ScIn₂GaN₄ in Cm, under an applied pressure of 5 GPa by revTPSS -> CBM effective mass 0.13 m₀
HgHF in F4̄3m by PET-MAD-S 1.6 (machine-learned potential) (remark: without LO-TO splitting) -> highest phonon wavenumber at q = 0 (without LO–TO splitting) 234 cm⁻¹
CoTiO₂Br₂, ultrathin sheet, ΔL/L0 = +2% along the in-plane direction orthogonal to a shortest lattice vector, other dimensions clamped by LDA (remark: doubtful) -> vacuum work function 5.56 eV
Sb₁₀Te₃ in R3̄m by PBE+D3(BJ) -> electronic density of states near the Fermi level (within about 0.4 eV) 0.206 states/eV per atom
Li6LaYBi4 in P2/m by SevenNet-0+D3(BJ) (machine-learned potential) (remark: without LO-TO splitting) -> highest phonon wavenumber at q = 0 (without LO–TO splitting) 337 cm⁻¹
AuCu₉Ga₂ in P3m1 by PET-OMAD-S (machine-learned potential) -> V/N 12.6 Å³/atom
SrGeO₃ in R32, under an applied pressure of 10 GPa by GGA-PBE -> minimum optical phonon frequency ω_min at the Γ point (imaginary modes negative) -50.54 cm⁻¹
Cd₃AlGaSnO₈ in Cm, (010) biaxial strain, ε = +2% by HSE06@PBE -> calculated electronic band gap 1.88 eV
ZrWS₄ in P2/m, under an applied pressure of 0.5 GPa by rev-vdW-DF2 -> lattice parameter a 5.774 Å, b 3.388 Å, length of lattice vector c 5.899 Å, ρ_calc 5.804 g/cm^3, mean nearest-neighbour distance 2.460 Å, minimum first-shell distance around Zr 2.538 Å
Sr2HfTiO6 in Amm2, +2% biaxial strain in the (001) plane, other dimensions held by GGA-PBEsol -> mean nearest-neighbour distance 2.083 Å, minimum first-shell distance around Ti 1.859 Å, longest Ti–neighbour distance in the first coordination sphere 1.957 Å
AgBGe in P6₃/mmc by LDA -> minimum optical phonon frequency ω_min at the Γ point (imaginary modes negative) -73.47 cm⁻¹
Zr₂Se₃Te in P3m1, lattice fixed to that of W₂Se₃Te by r²SCAN -> calculated electronic band gap 0.00 eV